crystal  symmetry  method  result
Ti$_{4}$Si$_{3}$C  Pm$\bar{3}$m, #221  PET-MAD-S 1.6 (machine-learned potential)  bulk modulus 146 GPa
intermetallic Pd$_{5}$Cd  Cmmm, #65  HSE06  calculated band gap 0.00 eV